First-principles data

EAM (force field) predicts that a (100) slab of FePd3Cu (Cmcm) (slab thickness = 5.8 Å) has a surface energy of 1.66 J/m².
vdW-DF2 gives a (010) slab of double perovskite Ca2FeReO6 (slab thickness = 11.1 Å) (remark: doubtful) a net moment of 0.30 μB per atom.
AM05 predicts that the (001) surface of Mo2VO6 (P42/mnm) (12.5 Å film) (remark: doubtful: the cell's symmetry or starting geometry may have kept it from a lower structure) has a density of states within about 0.2 eV of the Fermi level of 0.528 states/eV per atom, a spin polarisation near the Fermi level of 35.37 % and a largest spin moment on one atom of 1.230 μB.
In the lab, bulk ZrGe (Pnma) shows a band gap of 0 eV (metallic, no gap). HSEsol gives the (001) surface of ZrGe (Pnma) (5.4 Å film) a computed band gap of 0.00 eV.